Calculated properties

With harmonic transition-state theory on rev-vdW-DF2, we obtain for the reaction Al(CH3CH(CH2)CH3)3* → Al(CH3CH(CH2)CH3)2* + CH3CH(CH2)CH3* on Al/Ni-terminated NiAl(110) precovered with 1.2 iPr-dad per nm² (1.64 nm² cell, iPr-dad: 1,4-diisopropyl-1,4-diazabutadiene) (remark: this method missed its lab check on clean surfaces' barriers; any barrier to entering the layer is left out; may be too fast, as any rise to the separated fragments isn't counted) a base-10 logarithm of the reaction probability per incident gas molecule at 300 °C, if not blocked by the layer of -2.9. Calculations on a Cl atom (bonded to Mo) of intact adsorbed MoO2Cl2 on bare In0.5Ga0.5As (110) substrate (areal coverage of 0.69 per square nanometer) with r2SCAN on r2SCAN+rVV10 geometries (remark: the alloy is an ordered stand-in) yield a ground-state partial charge on Cl from Bader analysis of -0.47 e. Calculations on Au diffusion within the Σ5 symmetric tilt grain boundary with (310) boundary plane and [001] tilt axis in fcc Rh with GGA-PBEsol (remark: the same calculation in r2SCAN missed its lab check) yield a vacancy-mediated migration barrier of substitutional Au on Rh sites along [001], as an Au–vacancy pair of 1.46 eV and a vacancy-mediated migration barrier of substitutional Au on Rh sites along [1-30], as an Au–vacancy pair of 1.43 eV. With RPBE//rev-vdW-DF2, we obtain for CO2/Ti5Si3(0001) with mixed Si/Ti termination (remark: the same calculation in rev-vdW-DF2 missed its lab check; the program warned about an electronic state) a chemisorption or physisorption energy (negative if bound) of -1.46 eV and a reaction energy to form it from the gases H2O, CH4 and H2 of 0.56 eV. With DD-RSH-CAM, we obtain for a Pd interstitial defect (Pd_i) in InAl7N8 in Cm, monoclinic (alloy with an ordered atomic arrangement) (remark: a lower state may be missing; a further charge may be stable; a charge may not be stable; this method missed its lab check) a most positive thermodynamically stable charge state of 4 e. With HSE06 on r2SCAN geometries, we obtain for a Zn atom (bonded to 4 O; 3.56 Å from the defect) at an O vacancy with one H 2.4 Å away (charge -1; as H on metal; the missing O was bonded to 4 Zn; the metals nearest to the vacant site are Zn at 1.6 Å, Zn at 1.6 Å, Zn at 1.8 Å, Zn at 2.3 Å and Zn at 3.2 Å) in amorphous Ga-Zn oxide (Ga:Zn = 1:5) (remark: such values missed their lab check; a learned potential made the glass; the structure isn't a minimum in HSE06; it may ionize in a larger cell; metals trap two of the electrons, and in HSE06 such forms are almost never as stable as charge +1) a C_Q (e²qQ/h) of ⁶⁷Zn of 28.1 MHz. Calculations on a substitutional technetium impurity at the gallium site in wurtzite GaN in P6_3mc (charge +1, spin 1/2, about Cs symmetry, nucleus: Ga with 4 N at 1.94 to 1.98 Å, 3.26 Å from the atom with the most spin) with HSE (remark: the isotropic part lacks core polarization) yield a smallest-magnitude principal value of the ⁶⁹Ga hyperfine tensor of 42.0 MHz, a ⁶⁹Ga principal hyperfine coupling constant (second largest in magnitude) of 42.7 MHz and a largest-magnitude principal value of the ⁶⁹Ga hyperfine tensor of 55.5 MHz. Calculations on an O atom (bonded to 1 In and 3 Zn; 3.87 Å from the defect) at an O vacancy holding one H (charge -1; as H on metal; the missing O was bonded to 1 In and 3 Zn; nearest metals Zn at 2.2 Å, Zn at 2.2 Å, Zn at 2.2 Å, In at 2.3 Å and Zn at 2.7 Å) in amorphous ternary oxide containing indium and zinc in a mole ratio of 1 to 1 with LAK on r2SCAN geometries (remark: such values missed their lab check; a learned potential made the glass; it may ionize in a larger cell; metals trap two of the electrons, and in HSE06 such forms are almost never as stable as charge +1) yield a ¹⁷O QCC (C_Q) of 1.73 MHz. With RPBE//rev-vdW-DF2, we obtain for the SiH4* + F* → SiH3* + HF* step on Si-terminated NbSi2(10-12) bearing a F precoverage of 16.3 atoms per nm² (supercell area of 1.53 nm²) (remark: the layer has a lower arrangement that the search missed; the surface itself rearranges; the layer rearranges into a higher form than its reference, and a lower one may exist; may include a further rebuilding of the surface; only an estimate, as no saddle converged; it binds differently on the clean surface) a difference in gas-referenced transition-state energy between the covered and clean surfaces (covered − clean) of 2.08 eV. With harmonic transition-state theory on RPBE//rev-vdW-DF2, we obtain for the step ZnF(ad) + H(ad) → HF(ad) + Zn(ad) on the Pt (111) facet (remark: the path's real top is probably higher; only an estimate, as no saddle converged) a log10 of the site-normalized forward rate constant in s⁻¹ at unit coverages, 200 °C of 6.4, a log10 of the site-normalized forward rate constant in s⁻¹ at unit coverages, 300 °C of 7.9, a log10 of the site-normalized forward rate constant in s⁻¹ at unit coverages, 400 °C of 8.9 and a log10 of the reverse rate coefficient in s⁻¹ per surface site at 300 °C, for unit coverages of the reacting species of 13.1. Calculations on Ge replacing Zn (GeZn) in ZnSe (zinc selenide) (energetically preferred configuration in each charge state) with r²SCAN (remark: not checked against measurements) yield a triply degenerate eigenvalue of the elastic dipole tensor (q = +2, E_F = E_v, > 0 for dilatation of the crystal) of 5.0 eV. Calculations on the etch step (*O)SiF3 + HF(g) + H2O(g) → *OH + H2O(g) + SiF4(g) (HF breaking the last Si-O back bond, with H2O as the proton's relay; once the site has reacted with 2 HF) on α-cristobalite SiO2(101) surface with 4.9 NH2 groups per nm² (cell area 1.63 nm²) with HSE06-D3(BJ)//r2SCAN+rVV10 with a CCSD(T) cluster correction (remark: r2SCAN+rVV10 missed its lab check on barriers; a better way to the gas may need less; a higher saddle may lie on the way; a lower path may exist; a proton is already shared or passed in the adsorbed state; the saddle covers only a later part of the step; the surface is metastable, as it has a lower form) yield an effective activation energy E_a,eff (largest rise from any state to any subsequent state, desorption included) of 1.20 eV. With r2SCAN on r2SCAN+rVV10 geometries, we obtain for a free-standing (111) film of 6 cation layers cut from monoclinic (P21/c) Hf0.5Zr0.5O2 (Hf and Zr in alternate planes, bare, doped with 2 Gd for Hf and 1 O vacancy per 49 Å² cell, dopants in the second cation layer) (remark: not checked against measurements) an energy to dissolve cubic bixbyite Gd2O3 in the host and precipitate monoclinic HfO2 of 0.045 eV per Gd and a change in E_vac(dopant side) − E_vac(far side) due to doping of -0.79 eV. With HSE06 ΔSCF on r2SCAN geometries, we obtain for a Zn atom (neighbours O at 1.92, 1.97, 2.00 and 2.21 Å; nearest metal Zn at 2.91 Å; 2.33 Å from the defect) at interstitial H (charge +1; as a hydroxyl; nearest metals Zn at 2.3 Å, Zn at 2.4 Å, Ga at 2.8 Å, Zn at 3.1 Å and Ga at 3.2 Å) in amorphous In-Ga-Zn oxide (In:Ga:Zn = 1:1:2) (remark: not checked against measurements; a learned potential made the glass; without the cell's charged background, about 0.2 eV higher per unit of positive charge) a Zn 2p core-level binding energy shift relative to the Zn average in the defect-free film of 0.57 eV. Calculations on an H on metal at an O vacancy holding two H (charge 0) in In-Ga-Zn oxide (amorphous, 1:3:6 metal atomic ratio) with LAK on r2SCAN geometries (remark: such values missed their lab check, which had only other elements; a learned potential made the glass; some sites include a lasting rearrangement of the glass) yield a site-averaged ²H quadrupolar coupling magnitude abs(C_Q) over 4 sites bonded to 2 Zn of 0.061 MHz. With BEEF-vdW on rescaled rev-vdW-DF2 geometries, we obtain for N in-diffusion at Si-terminated tetragonal MoSi2(112) (4.8 at./nm² of adsorbed N (4 per simulation cell), weakest-bound atom migrating from the shallower (≤ 2.15 Å) to the deeper (2.15–4.3 Å) subsurface region, most stable site in each, others as surface spectators) (remark: not checked against measurements; not the effective barrier, as the route passes a lower minimum that would trap the atom) an energy of the saddle point relative to the starting site, without zero-point energy of 1.75 eV. Calculations on 2H-phase MoSe2 (P63/mmc) with 6.25% substitution of I for Se (dopant density 2.0×10²¹ cm⁻³) (layered crystal in bulk form, neutral dopant superlattice, r2SCAN+rVV10 cell parameters of the undoped host, SOC excluded) with r2SCAN on r2SCAN+rVV10 geometries (remark: the same calculation in HSE06 missed its lab check) yield an optical mass m_opt of the unperturbed host bands filled to the same electron concentration of 0.781 m_e and an unscreened free-carrier plasma energy from rigid filling of the undoped host's conduction bands to the same electron concentration of 1.89 eV. With r2SCAN+rVV10, we obtain for a free-standing (101) film of 8 cation layers cut from polar orthorhombic (Pca21) HfO2 (polar axis c, with 1 × (O replaced by 2 Cl) on each face per 36 Å² cell) (remark: not checked against measurements; it may have no barrier to the lower form; only metastable) a separation of cation layers 7 and 8 (layer 1 at the face with positive polarization charge) of 1.681 angstrom. With GGA-PBEsol, we obtain for randomly placed Ni atoms on W sites in W in Im-3m (3.0 per 100 lattice sites) an atomic RMSD from ideal lattice sites of 0.02 angstrom and an ε₁,max over all cells, relative to the perfect crystal at equal volume, ±2 points of 0.1 %. With rev-vdW-DF2, we obtain for an ordered monolayer of the phosphonic acid C12H11O3P (R-PO(OH)2 → RPO3H* + H*, R = biphenyl-4-yl, H* on a surface anion) on uncoated AlN(10-10) substrate (molecules packed at 2.59 per nm², 2 to a cell) (remark: not checked against measurements; protons moved, so the layer isn't quite the equation's product) a reaction energy per molecule relative to the uncoated surface and gas-phase molecules (negative = favorable) of -6.92 eV and an energy change per unit area on reaction of the gas with the uncoated surface (negative if energy is released) of -17.9 eV/nm². Calculations on Hf on Mo's site near the interface of amorphous HfO2 on monolayer MoS2 (3.0 Å into the monolayer MoS2 from interface 2, at a site bonded to 6 S) with r2SCAN+rVV10 (remark: one site in one model; a broken-symmetry spin state) yield an effective U for charge state 0 of 0.50 eV and an effective U for charge state -1 of 0.44 eV. Calculations on the N_O substitutional defect near the Al2O3/Al0.25Ga0.75N(0001) interface (a-Al2O3/Al0.25Ga0.75N(0001) (Ga face) interface 1, site in the a-Al2O3 0.7 Å from the interface, 2 Al + 1 Ga neighbours) with HSE (remark: one site in one model) yield a net spin moment of the cell at charge +3 of 0.00 Bohr magnetons, a shortest bond distance from the N atom, to a neighboring N, charge state +3 of 1.245 angstrom, an atomic charge of N in the intrinsic atomic orbital basis, charge state +3 of -0.26 e and a maximum on-site spin moment from Hirshfeld partitioning, on N, charge state +3 of 0.15 Bohr magnetons. With CCSD(T)//ωB97X-D3(BJ), we obtain for the vapor-phase conversion of Al(CH3)2Cl and SnCl4 into Al(CH3)Cl2 and Sn(CH3)Cl3 by exchange of ligands (remark: not checked against measurements; its basis overbinds saddles with such heavy atoms, so the barrier is probably too low) an enthalpic barrier at 298 K from infinitely separated reactants along the singlet reaction path of 0.3 kJ mol⁻¹. Calculations on SiGe (F-43m) with Mg on 6.25% of the Ge sites (1.5×10²¹ cm⁻³) (ordered alloy, periodic array of neutral dopants, at the undoped r2SCAN lattice, no spin-orbit coupling) with HSE06 on r2SCAN geometries (remark: not checked against measurements; unreliable, as the coarse k-mesh may polarize the carriers falsely; its carriers are neither clearly free nor bound) yield a minority-minus-majority spin splitting of the conduction band minimum (CBM) of 0.047 eV. With LAK on r2SCAN geometries, we obtain for an O atom (bonded to 1 In and 3 Zn; 2.85 Å from the defect) at an O vacancy with one H 3.7 Å away (charge -1; as H on metal; the missing O was bonded to 4 Zn; the metals nearest to the vacant site are Zn at 1.3 Å, Zn at 1.7 Å, Zn at 1.7 Å, Zn at 2.8 Å and In at 3.3 Å) in amorphous ternary oxide containing indium and zinc in a mole ratio of 1 to 3 (remark: such values missed their lab check; a learned potential made the glass; it may ionize in a larger cell; metals trap two of the electrons, and in HSE06 such forms are almost never as stable as charge +1; includes a lasting rearrangement of the glass) a ¹⁷O QCC (C_Q) of 2.19 MHz. With r2SCAN with HSE06 band edges, we obtain for Au on Ga's site in GaAl3P4 in P-43m (an ordered alloy, in the growth that favours it most, with chemical potentials relative to the elements of 0 eV for Au and -0.74 eV for Ga) (remark: not checked against measurements) a charge-state +2 formation energy (E_F at the VB maximum) of 2.05 eV, a charge-state +1 formation energy (E_F at the VB maximum) of 1.70 eV, a charge-state 0 formation energy (E_F at the VB maximum) of 2.01 eV, a charge-state -1 formation energy (E_F at the VB maximum) of 3.02 eV, a charge-state -2 formation energy (E_F at the VB maximum) of 4.47 eV and an E_form (E_F at midgap) of 1.86 eV. With ωB97M-V/SMD//B3LYP-D4, we obtain for the aqueous reaction HF + Al(OH)2(NHAlCl2(H2O))(H2O) → Al(OH)2(NH2)(H2O) + AlFCl2(H2O) (undissociated molecules at 1 mol/L in pure water, no explicit solvent) (remark: checked against only a few measurements; the continuum hydrates HF too weakly) a Gibbs free energy change for the reaction at 25 °C of -78.8 kJ mol⁻¹ and an electronic reaction energy ΔE of -64.0 kJ mol⁻¹. With r2SCAN on HSE06 geometries, we obtain for Sc replacing Mg (ScMg) in MgO (magnesium oxide) (charge 0, spin 1/2, about D4h symmetry, nucleus: O with 5 Mg at 2.08 to 2.13 Å and 1 Sc at 2.14 Å, 2.14 Å from the atom with the most spin, mean of 2 alike) (remark: a mean over unlike nuclei or directions; another electronic state than HSE06's; not a gapped ground state in this method; in a test radical the isotropic part was over 25% off the all-electron value) a ¹⁷O isotropic hyperfine coupling constant of -9.95 MHz and an anisotropic ¹⁷O hyperfine coupling constant b (A∥ = a + 2b) of 1.71 MHz. Calculations on the etch step *RuOCl + *Cl → RuOCl2(g) (the Ru is an adatom, and takes Cl from the terrace) on Cl-covered Ru(10-10) (6.5 Cl atoms per nm² on the terrace) (0.92 nm² supercell) with RPBE//r2SCAN+rVV10 (remark: not checked against measurements; its electronic state is in doubt; r2SCAN+rVV10's magnetism here may be an artefact; the saddle may be that of another motion) yield a barrier height of 0.33 eV and a transition-state energy relative to the adsorbed products of 0.02 eV. With RPBE, we obtain for P substituting for Ru at the coincidence interface of RuAl(110) with Ti(0001) (one solute atom per 1.26 nm², matched at 10:18 surface cells, rotated by 5.3°, Ti strained by -2.2% and -4.2%) (remark: the same calculation in r2SCAN missed its lab check; an idealized interface, with no sites tried inside the Ti; the conductor would break within itself first) a Rice-Wang change in work of separation per solute atom, solute on the RuAl fracture surface (negative if embrittling) of -1.44 eV. With TASK, we obtain for an O vacancy with added F near the interface of monoclinic HfO2(001) on amorphous SiO2 (0.5 Å from interface 2 in m-HfO2) (remark: one site in one model; shallow levels aren't counted; includes a wider rearrangement of the stack) a favoured charge state with the Fermi level at the valence band edge of monoclinic HfO2 of 1 e and a thermodynamically stable charge q with E_F at E_C of monoclinic HfO2 of -2 e. Calculations on the Si–H bond-breaking reaction of the model silicon cluster SiH(SiH3)(OH)-H with water in the aqueous phase (extra explicit H2O: 3, medium: pure water, mechanism: associative) with B3LYP-D4/C-PCM (remark: this method missed its lab check) yield a rise in G at 25 °C evaluated between the same two points as the ωB97M-V barrier of 111.8 kJ mol⁻¹.